Calculated properties

We ran HSE on the (11-20) surface of palladium zinc fluoride (PdZnF6) [No. 148] (5.0 Å thick film) and found that its surface energy σ is 0.73 J m⁻².

We ran rev-vdW-DF2 on the (100) surface of Ca2Pd2Bi [P4/mbm] (11.6 Å film) (remark: doubtful: it includes the strain energy of another functional's geometry) and found that its surface energy σ is 0.96 J m⁻².

We ran r2SCAN+SOC on the (010) surface of Mg2Pb2Se3Te [P1] (10.4 Å film) (remark: doubtful: it includes the strain energy of another functional's geometry) and found that its surface energy σ is 0.41 J m⁻².

We ran r²SCAN on the (101) surface of intermetallic LuPb2 [No. 139] (14.5 Å thick film) and found that its surface energy σ is 0.60 J m⁻².

When the (010) surface of intermetallic NbCo6Al5 [No. 65] (18.3 Å thick film) is calculated with r²SCAN (remark: doubtful: it includes the strain energy of another functional's geometry), the surface energy σ is 2.19 J m⁻².

When the (11-20) surface of intermetallic Rh3Cu [No. 187] (4.0 Å thick film) is calculated with PET-MAD-S 1.6 (machine-learned potential), the surface energy σ is 2.35 J m⁻².

We ran HSE on the (100) surface of PtZn3 [Pmmn] (6.5 Å film) (remark: doubtful: it includes the strain energy of another functional's geometry) and found that its surface energy σ is 1.03 J m⁻².

When the (001) surface of titanium selenide (TiSe2) [No. 227] (7.5 Å thick film) is calculated with optB88-vdW (remark: doubtful: it includes the strain energy of another functional's geometry), the surface energy σ is 0.53 J m⁻².

When the (001) surface of intermetallic Au5Ag2In3 [No. 15] (5.2 Å thick film) is calculated with r²SCAN, the surface energy σ is 0.70 J m⁻².

When the (111) surface of rubidium ruthenium iodide (Rb2RuI6) [No. 225] (19.1 Å thick film) is calculated with GGA-PBEsol, the surface energy σ is 0.08 J m⁻².

We ran HSE on the (100) surface of intermetallic Zr4Mn [No. 87] (11.7 Å thick film) (remark: doubtful: it includes the strain energy of another functional's geometry) and found that its surface energy σ is 2.24 J m⁻².

We ran HSE on the (11-20) surface of rubidium cadmium iridium chloride (RbCdIrCl6) [No. 149] (13.0 Å thick film) and found that its surface energy σ is 0.34 J m⁻².

We ran BEEF-vdW on the (101) surface of intermetallic Ag9Cu [No. 123] (11.3 Å thick film) (remark: doubtful: it includes the strain energy of another functional's geometry) and found that its surface energy σ is 0.93 J m⁻².

When the (100) surface of In4SbSe3 [No. 139] (5.9 Å thick film) is calculated with r²SCAN, the surface energy σ is 0.22 J m⁻².

We ran DFT-LDA on the (100) surface of HNa2PZn [No. 11] (17.9 Å thick film) (remark: doubtful: it includes the strain energy of another functional's geometry) and found that its surface energy σ is 0.40 J m⁻².

We ran PET-OMat-S (machine-learned potential) on the (11-20) surface of molybdenum manganese gallium carbide (MoMnGaC) [No. 164] (7.4 Å thick film) and found that its surface energy σ is 2.03 J m⁻².